Simulation summary

According to DFT-r2SCAN, orthorhombic La4Au3Ge (No. 25) has a net spin magnetic moment including spin–orbit interaction of 0.00 μB per formula unit.

At the DFT-r2SCAN level, orthorhombic HfCo2Sn2 (No. 59) shows a net spin magnetic moment including spin–orbit interaction of 0.69 μB per formula unit.

According to r2SCAN+rVV10, Ba4AuTe3 (Pmmm) has a net spin magnetic moment including spin–orbit interaction of 0.20 μB per formula unit.

At the DFT-r2SCAN level, V2WAl (Ama2) shows a net spin magnetic moment including spin–orbit interaction of 0.87 μB per formula unit.

According to r2SCAN+rVV10, orthorhombic Ba4Pt (No. 64) has a net spin magnetic moment including spin–orbit interaction of 0.19 μB per formula unit.

According to DFT-r2SCAN, Ba8AuZn2 (C2/m) has a net spin magnetic moment including spin–orbit interaction of 0.41 μB per formula unit.

At the r2SCAN+rVV10 level, Ag3Sn3Se8 (R-3m) shows a net spin magnetic moment including spin–orbit interaction of 0.72 μB per formula unit.

According to DFT-r2SCAN, orthorhombic Sc2ZrOs3Si3 (No. 38) has a net spin magnetic moment including spin–orbit interaction of 0.12 μB per formula unit.

At the r2SCAN+U+rVV10 level, triclinic Mn2H2I7 (No. 1) shows a net spin magnetic moment including spin–orbit interaction of 9.09 μB per formula unit.

At the r2SCAN+rVV10 level, tetragonal Li4Ba2TlBi3 (No. 115) shows a net spin magnetic moment including spin–orbit interaction of 0.63 μB per formula unit.

According to r2SCAN+U, rhombohedral ZnNi2SbO6 (No. 146) has a net spin magnetic moment including spin–orbit interaction of 3.00 μB per formula unit.

According to DFT-r2SCAN, orthorhombic La3Y3Au4 (No. 38) has a net spin magnetic moment including spin–orbit interaction of 0.44 μB per formula unit.